MgOs3B4 [Cmcm] | r2SCAN | interband part of Im ε(ω) at a photon energy of 3 eV: 15 | interband part of Im ε(ω) at a photon energy of 5 eV: 13
orthorhombic ZrVIr [Amm2] | r2SCAN | interband part of Im ε(ω) at a photon energy of 3 eV: 21 | interband part of Im ε(ω) at a photon energy of 5 eV: 11
tetragonal niobium tetratelluride (NbTe₄) [P4/mcc] | r2SCAN+rVV10 | interband part of Im ε(ω) at a photon energy of 0.5 eV: 25 | interband part of Im ε(ω) at a photon energy of 0.75 eV: 5.4 | interband part of Im ε(ω) at a photon energy of 1 eV: 8.0 | interband part of Im ε(ω) at a photon energy of 1.25 eV: 16 | interband part of Im ε(ω) at a photon energy of 1.5 eV: 14 | interband part of Im ε(ω) at a photon energy of 2 eV: 15
rhombohedral LaPd₄CuGa₂ [R-3m] | r2SCAN | interband part of Im ε(ω) at a photon energy of 0.5 eV: 92 | interband part of Im ε(ω) at a photon energy of 0.75 eV: 61 | interband part of Im ε(ω) at a photon energy of 1 eV: 39 | interband part of Im ε(ω) at a photon energy of 1.25 eV: 33 | interband part of Im ε(ω) at a photon energy of 1.5 eV: 20 | interband part of Im ε(ω) at a photon energy of 2 eV: 11
cubic ScHfZnAl [F-43m] | r2SCAN | interband part of Im ε(ω) at a photon energy of 3 eV: 14 | interband part of Im ε(ω) at a photon energy of 5 eV: 5.7
trigonal Ir₂In₃ [P-3m1] | r2SCAN | interband part of Im ε(ω) at a photon energy of 3 eV: 8.2 | interband part of Im ε(ω) at a photon energy of 5 eV: 8.5
monoclinic La₃Zr₇Ir₄ [C2/m] | r2SCAN | interband part of Im ε(ω) at a photon energy of 0.5 eV: 88 | interband part of Im ε(ω) at a photon energy of 0.75 eV: 56 | interband part of Im ε(ω) at a photon energy of 1 eV: 44 | interband part of Im ε(ω) at a photon energy of 1.25 eV: 33 | interband part of Im ε(ω) at a photon energy of 1.5 eV: 27 | interband part of Im ε(ω) at a photon energy of 2 eV: 20
tetragonal Cu₂PdSnS₄ [I-42m] | r2SCAN | interband part of Im ε(ω) at a photon energy of 3 eV: 4.1 | interband part of Im ε(ω) at a photon energy of 5 eV: 6.9
C15 NbCo2 [Fd-3m] | r2SCAN | interband part of Im ε(ω) at a photon energy of 0.5 eV: 130 | interband part of Im ε(ω) at a photon energy of 0.75 eV: 103 | interband part of Im ε(ω) at a photon energy of 1 eV: 59 | interband part of Im ε(ω) at a photon energy of 1.25 eV: 49 | interband part of Im ε(ω) at a photon energy of 1.5 eV: 32 | interband part of Im ε(ω) at a photon energy of 2 eV: 28
rhombohedral Ca₂Ag₁₂Al₅ [R-3m] | r2SCAN | interband part of Im ε(ω) at a photon energy of 0.5 eV: 92 | interband part of Im ε(ω) at a photon energy of 0.75 eV: 90 | interband part of Im ε(ω) at a photon energy of 1 eV: 70 | interband part of Im ε(ω) at a photon energy of 1.25 eV: 43 | interband part of Im ε(ω) at a photon energy of 1.5 eV: 28 | interband part of Im ε(ω) at a photon energy of 2 eV: 12
orthorhombic Rh₂Sn [Pnma] | r2SCAN | interband part of Im ε(ω) at a photon energy of 0.5 eV: 76 | interband part of Im ε(ω) at a photon energy of 0.75 eV: 47 | interband part of Im ε(ω) at a photon energy of 1 eV: 41 | interband part of Im ε(ω) at a photon energy of 1.25 eV: 45 | interband part of Im ε(ω) at a photon energy of 1.5 eV: 37 | interband part of Im ε(ω) at a photon energy of 2 eV: 20
rhombohedral Y₂MgTe₃ [R-3c] | r2SCAN+rVV10 | interband part of Im ε(ω) at a photon energy of 0.5 eV: 13 | interband part of Im ε(ω) at a photon energy of 0.75 eV: 11 | interband part of Im ε(ω) at a photon energy of 1 eV: 12 | interband part of Im ε(ω) at a photon energy of 1.25 eV: 10 | interband part of Im ε(ω) at a photon energy of 1.5 eV: 8.4 | interband part of Im ε(ω) at a photon energy of 2 eV: 3.6
hexagonal hafnium digermanide (HfGe₂) [P6₂22] | r2SCAN | interband part of Im ε(ω) at a photon energy of 0.5 eV: 58 | interband part of Im ε(ω) at a photon energy of 0.75 eV: 29 | interband part of Im ε(ω) at a photon energy of 1 eV: 32 | interband part of Im ε(ω) at a photon energy of 1.25 eV: 33 | interband part of Im ε(ω) at a photon energy of 1.5 eV: 32 | interband part of Im ε(ω) at a photon energy of 2 eV: 31
orthorhombic Ag₆Zn₆Sn [Immm] | r2SCAN | interband part of Im ε(ω) at a photon energy of 3 eV: 9.8 | interband part of Im ε(ω) at a photon energy of 5 eV: 3.3
monoclinic Mg₂ZrTa₃N₆ [C2/m] | r2SCAN | interband part of Im ε(ω) at a photon energy of 3 eV: 6.3 | interband part of Im ε(ω) at a photon energy of 5 eV: 3.1
bcc iron | r2SCAN | interband part of Im ε(ω) at a photon energy of 3 eV: 14 | interband part of Im ε(ω) at a photon energy of 5 eV: 5.8